Simulation summary

compound & symmetry & case & theory & remark & lattice thermal conductivity reduction at 300 K [%] & excess thermal resistivity at 300 K [m K/kW] \\
\hline
β-SiC & - & substitutional Pt impurity at the C site, neutral, 1e20 defects/cm³ & PBEsol (partly with r²SCAN force constants) + T-matrix and Boltzmann transport & the same calculation in r2SCAN missed its lab check; from a small supercell, whose images affect the defect strongly & 72 & 5.2 \\
ZnInGaO4 & R3m, #160 & substitutional Ta impurity at the Zn site, ordered model, charge +3, no free-carrier scattering, 1e20 defects/cm³, averaged over directions & r²SCAN + T-matrix and Boltzmann transport & this method missed its lab check on dopants that give free carriers; the defect's scattering is probably a little low; the real, disordered material conducts heat much less well; probably a little high, from the phonon mesh & 33 & 20 \\
cubic diamond (C) & - & substitutional Cl, charge +1, no free-carrier scattering, 1e20 defects/cm³ & PBEsol (partly with r²SCAN force constants) + T-matrix and Boltzmann transport & the same calculation in r2SCAN missed its lab check on dopants that give free carriers; from a small supercell, whose images affect the defect strongly; the force constants are rough & 80 & 1.7 \\